Simulation summary

r2SCAN run on m-HfO2, interstitial N complexed with Ta at the Hf position (N_i–Ta_Hf), C1-symmetric defect at the 3-fold O site, q = 0 finished: bond length N-O (at the defect) = 1.486 Å, net spin moment = 0 μB